DFT results

Formula & Space group & System & Theory & Remark & Result \\
\hline
Ti3Mo & Fm-3m & - & PET-OMat-S (machine-learned potential) & - & bulk modulus B$_0$ 125 GPa \\
VScO$_4$ & #15 & substitutional indium on the vanadium site (In$_\text{V}$), sublattice concentration 1/4 & r2SCAN+D3(BJ)-ATM & - & calculated gap between the highest occupied and lowest unoccupied levels 0.805 eV \\
NiB & Cmcm & Al substituting for Ni, 1 in 12 & DFT (LDA) & doubtful: it includes the strain energy of another functional's geometry & substitutional energy 1.47 eV \\
ordered Ta$_{1.5}$Nb$_{0.5}$Mo & #123 & neutral molybdenum vacancy (V$_\text{Mo}$), 24 atoms per supercell & DFT-r2SCAN & - & DOS within ~0.4 eV of E$_F$ 0.970 states/eV per atom \\
CuClI & P-1 & (100) surface, 16.2 Å film & HISS & doubtful: it includes the strain energy of another functional's geometry & surface energy per unit area 0.29 J m-2 \\
CdPt$_2$Ca$_2$ & - & thin (010)-oriented layer, ~9 Å thick & DFT-PBEsol & - & lattice parameter along the a axis 4.433 Å; lattice parameter b 8.456 Å; average nearest-neighbor distance 2.742 Å; out-of-plane distance between the outermost atoms 7.892 Å \\
PtHf$_2$ & #227 & substitutional zirconium on the hafnium site (Zr$_\text{Hf}$) (14-fold site), sublattice concentration 1/16 & DFT-PBEsol & - & substitutional energy 0.05 eV \\
GaCu$_2$NiSc$_4$ & #166 & - & DFT-HSE06 & doubtful: it includes the strain energy of another functional's geometry & formation enthalpy -0.46 eV/atom \\
InRuSc & #189 & (10$\bar{1}$0) facet, thickness t = 17.5 Å & MS1 & - & WF 4.18 eV \\
Hg$_3$STe$_2$ & #119 & (1 0 0) facet, thickness t = 6.7 Å & DFT-PBEsol & - & E$_{vac}$ − E$_{CBM}$ 4.51 eV \\
AuCuSi & F-43m & - & DFT-HSE06 & doubtful: it includes the strain energy of another functional's geometry & formation enthalpy 0.06 eV/atom \\
Ni$_5$Pd & #164 & substitutional platinum on the nickel site (Pt$_\text{Ni}$) (site 3 of 3), 20% Pt doping & WC & - & DOS within ~0.4 eV of E$_F$ 1.474 states/eV per atom; spin polarization near the Fermi level -59.25 %; total spin magnetic moment of the cell 3.226 Bohr magnetons; highest spin moment of any atom 0.782 Bohr magnetons \\